monoclinic AgMnS2 (space group C2/m, monoclinic) / r²SCAN / normalized volume derivative of the magnetic moment, (V/M)(dM/dV): 0.15 / bulk modulus of elasticity: 38.0 GPa
tetragonal GeV4Se8 (space group I-4m2, tetragonal) / r²SCAN / normalized volume derivative of the magnetic moment, (V/M)(dM/dV): 0.31 / bulk modulus of elasticity: 57.6 GPa